Calculated properties

r²SCAN run on Zn2SnGeN4 in I-4, -1% uniaxial strain along [001] finished: strain energy = 0.505 meV/atom, stress along the uniaxial loading direction (positive for tension) = -1.289 GPa
r2SCAN+D3(BJ)-ATM run on YZrCu2 in Fm-3m (remark: doubtful) finished: net spin moment = 0.21 μ_B/atom